We ran DD-PBE0 on HSE06 geometries on a defect pair of a Ta-for-Hf substitution and an interstitial N atom (Ta_Hf–Nᵢ) in m-HfO₂ (charge +1, spin 1/2, about C1 symmetry, nucleus: Hf with 6 O at 2.03 to 2.24 Å and 1 N at 2.20 Å, 2.2 Å from the atom with the most spin) (remark: hardly checked against measurements for such a metal; this charge is never the stable one; the isotropic part lacks core polarization) and found that its isotropic component of the ¹⁷⁷Hf hyperfine tensor is 6.97 MHz and its axial part (A∥ − A_iso)/2 of the ¹⁷⁷Hf hyperfine tensor is 1.38 MHz.